DFT results

crystal  symmetry  case  method  result
Cd$_2$GeAs$_4$  Pnma  nickel replacing germanium (NiGe), sublattice concentration 1/4  r²SCAN  lattice constant a 7.282 Å; lattice constant b 7.476 Å; lattice constant c 12.49 Å; mean distance from the doped site to its 4 nearest neighbours 2.315 Å; change in volume per atom -2.068 %
Ag$_2$Te$_3$S  Cc  -  GGA-PBEsol  lattice constant a 7.128 Å; lattice constant b 12.04 Å; lattice constant c 7.226 Å; density 7.313 g/cm³; mean distance to the nearest neighbour 2.707 Å; β of the conventional cell 112.5 °